B3LYP-D4/C-PCM run on TS2 (aqueous Si–O cleavage by OH⁻, Si(OH)₂F-OSi(OH)₃ cluster model of SiO₂), 4 further explicit waters, etchant at 1 mol/L, associative path; at this point: Si-O breaks finished: interatomic distance r(Si-O) for the bond to the departing group = 2.294 Å, imaginary-mode frequency ν_i (magnitude) = 148 cm-1
ωB97X-D3(BJ) run on product complex of the gas-phase ligand exchange MoO2(acac)2 + Si2H6 → MoH(O)2(acac) + CH3C(O)CHC(CH3)OSiH2SiH3, singlet; acac: acetylacetonate finished: r_Si–O (bond formed during the reaction) = 1.70 Å, bond order (Mayer) of the Si–O bond formed on going from reactants to products = 1.08
B3LYP-D4/C-PCM run on third intermediate in the aqueous cleavage of the Si-O bond of SiF3-OSi(NH2)3 (a cluster model of silicon oxynitride) by water, 3 further explicit waters, in pure water, associative path; at this point: adduct finished: interatomic distance r(Si-O) for the bond to the departing group = 1.892 Å
B3LYP-D4/C-PCM run on first intermediate in the aqueous cleavage of the Si-O bond of Si(C2H5)(OH)2-OSiH3 (a cluster model of a low-k film or a silane's monolayer) by HF with H3O⁺, 3 further explicit waters, etchant at 1 mol/L, its parts already together, associative path; at this point: adduct finished: interatomic distance r(Si-O) for the bond to the departing group = 1.653 Å, Si–F distance to the incoming group = 1.710 Å, ∠(new bond, bond to LG) = 94 deg
B3LYP-D4/C-PCM run on the intermediate in the aqueous cleavage of the Si-O bond of Si(NH2)(OH)2-OSiH3 (a cluster model of silicon oxynitride) by F⁻, 3 further explicit waters, etchant at 1 mol/L, associative path; at this point: adduct finished: interatomic distance r(Si-O) for the bond to the departing group = 1.758 Å, Si–F distance to the incoming group = 1.763 Å, ∠(new bond, bond to LG) = 179 deg
B3LYP-D4/C-PCM run on the second transition state in the aqueous cleavage of the Si-O bond of Si(OH)3-OSiH3 (a cluster model of SiO2) by F⁻, no further explicit waters, etchant at 1 mol/L, associative path; at this point: Si-O breaks finished: interatomic distance r(Si-O) for the bond to the departing group = 2.542 Å, imaginary-mode frequency ν_i (magnitude) = 116 cm-1
B3LYP-D4/C-PCM run on first transition state in the aqueous cleavage of the Si-O bond of Si(OH)3-OB(OH)3⁻ (a cluster model of borosilicate glass) by F⁻, 3 further explicit waters, etchant at 1 mol/L, associative path; at this point: Si-F forms (remark: continuum solvation is poor at so high a charge) finished: interatomic distance r(Si-O) for the bond to the departing group = 1.616 Å, imaginary-mode frequency ν_i (magnitude) = 161 cm-1, bond-forming Si–F distance = 2.102 Å, attack angle relative to the bond to the leaving group = 87 deg
B3LYP-D4/C-PCM run on second intermediate in the aqueous cleavage of the Si-O bond of Si(OH)3-OGe(OH)3 (a cluster model of SiGe's oxide) by water, 3 further explicit waters, in pure water, associative path; at this point: adduct finished: interatomic distance r(Si-O) for the bond to the departing group = 1.804 Å
B3LYP-D4/C-PCM run on second transition state in the aqueous cleavage of the Si-O bond of SiF3-OAs(OH)2 (a cluster model of arsenic-doped oxide) by HF, 3 further explicit waters, etchant at 1 mol/L, associative path; at this point: Si-O forms finished: interatomic distance r(Si-O) for the bond to the departing group = 1.706 Å, imaginary-mode frequency ν_i (magnitude) = 82 cm-1, bond-forming Si–O distance = 2.789 Å, attack angle relative to the bond to the leaving group = 75 deg
ωB97X-D3(BJ) run on transition state of the gas-phase ligand exchange Ir(acac)(CO)2 + Si2H6 → IrH(CO)2 + CH3C(O)CHC(CH3)OSiH2SiH3, singlet path, step 2 of 2; acac: acetylacetonate finished: r_Si–O (bond formed during the reaction) = 1.89 Å, bond order (Mayer) of the Si–O bond formed on going from reactants to products = 0.59
ωB97X-D3(BJ) run on intermediate of the gas-phase reaction Al(CH3CH(CH3)O)(CH3)2 + cyclo[OSiH2OSiH2OSiH2OSiH2] → Al(OSiH2OSiH2OSiH2OSiH2OCH(CH3)2)(CH3)2, singlet, with both the old and the new bonds; second reactant: a molecular model of a siloxane ring of four Si; surface modeled: silica finished: r_Si–O (bond formed during the reaction) = 1.91 Å, bond order (Mayer) of the Si–O bond formed on going from reactants to products = 0.56
B3LYP-D4/C-PCM run on the second intermediate in the aqueous cleavage of the Si-O bond of Si(OH)3-OSiH3 (a cluster model of SiO2) by HF with HCl, 3 further explicit waters, etchant at 1 mol/L, its parts already together, associative path; at this point: adduct finished: interatomic distance r(Si-O) for the bond to the departing group = 1.972 Å, Si–F distance to the incoming group = 1.676 Å, ∠(new bond, bond to LG) = 179 deg